First-principles data

At the PBEsol level, TiNiSi2 (P4/nmm, no. 129) shows a formation enthalpy of -0.7 eV atom⁻¹.